1. gas-phase reaction Ru(cymene)(chd) → Ru(cyclo[C(CH3)CHCHC(CHCH3)CHCH])(chd) + CH3, chd: 1,3-cyclohexadiene, cymene: p-cymene: RPBE//PBE0-D3(BJ) (remark: not checked against measurements) ΔH_298K of reaction 264.9 kJ mol⁻¹